We ran DFT (PBEsol) on the (11-20) surface of Pd2AuSn2 [P3m1] (8.9 Å film) and found that its mean density of states in a window of roughly ±0.2 eV centred on EF is 0.455 states/eV per atom.
We ran rev-vdW-DF2 on the (11-20) surface of HfNbCN [R3m] (7.9 Å film) (remark: doubtful) and found that its mean density of states in a window of roughly ±0.2 eV centred on EF is 0.427 states/eV per atom.
When the (010) surface plane of TiTaSi4 [Amm2] (3.5 Å film) is calculated with r²SCAN+SOC, the mean density of states in a window of roughly ±0.2 eV centred on EF is 0.845 states/eV per atom.
We ran DFT (PBEsol) on the (11-20) surface of AgCuAl2 [P-6m2] (7.1 Å film) (remark: doubtful) and found that its mean density of states in a window of roughly ±0.2 eV centred on EF is 0.322 states/eV per atom.
When a sheet of HfSTe [C2/m] (2 layers) is calculated with DFT (LDA), the mean density of states in a window of roughly ±0.2 eV centred on EF is 0.171 states/eV per atom.
We ran DFT (PBE) on the (100) surface of AuCu2Sn [Ama2] (4.3 Å film) and found that its mean density of states in a window of roughly ±0.2 eV centred on EF is 0.408 states/eV per atom.
When the (010) surface plane of HfTiVN3 [Imm2] (8.7 Å film) is calculated with DFT (PBE), the mean density of states in a window of roughly ±0.2 eV centred on EF is 0.579 states/eV per atom and the spin polarization ratio near the Fermi energy is 11.13 %.
When the (101) surface plane of body-centered tetragonal indium metal (11.1 Å film) is calculated with DFT (PBEsol), the mean density of states in a window of roughly ±0.2 eV centred on EF is 0.449 states/eV per atom.